1. am-InGaZnO4, O atom (bonded to 1 In and 2 Ga; 2.71 Å from the defect) at interstitial H (charge -1; as H on metal; nearest metals In at 2.1 Å, In at 2.1 Å, Zn at 2.7 Å, Ga at 2.7 Å and In at 2.7 Å): r2SCAN meta-GGA (remark: not checked against measurements; a learned potential made the glass; usually not the lowest form at this charge; without the cell's charged background, about 0.2 eV higher per unit of positive charge; with the core hole its sign may differ) initial-state O 1s core-level shift (CLS) from the mean O binding energy in the defect-free film 0.23 eV, initial-state O 1s core-level binding energy shift relative to the same atom in the defect-free structure -0.20 eV